First-principles data

r2SCAN molecular dynamics predicts that one impact of a neutral 25 eV Ar atom on monoclinic HfO2(-111) after fluorination to a coverage of 18.3 F/nm² (incident along the surface normal, path 1.88 Å from F at 1.8 Å above the top and 1.18 Å from F at 1.2 Å above the top, substrate at 0 K, depths relative to the highest host atom, positive downward) (remark: the total energy wasn't well conserved; one trajectory, not a mean) has a gain in potential energy (at 1.2 fs) of -0.01 eV, a gain in potential energy (at 7.1 fs) of 0.11 eV, a gain in potential energy (at 13.1 fs) of 1.17 eV, a gain in potential energy (at 19.3 fs) of 5.51 eV, a gain in potential energy (at 22.1 fs) of 7.61 eV and a gain in potential energy (at 27 fs) of 8.05 eV.